First-principles data

Q: What does LAK on r2SCAN geometries give for an O atom (bonded to 1 In, 1 Ga and 2 Zn; 2.24 Å from the defect) at an O vacancy (charge 0; the missing O was bonded to 2 Ga and 1 Zn; nearest metals Ga at 1.7 Å, Ga at 1.8 Å, Zn at 1.9 Å, Zn at 2.9 Å and Zn at 3.6 Å) in low-density a-InGaZnO4 model with ρ = 5.24 g·cm⁻³ (remark: such values missed their lab check; a learned potential made the glass)?
A: The quadrupole coupling C_Q of ¹⁷O is -2.98 MHz.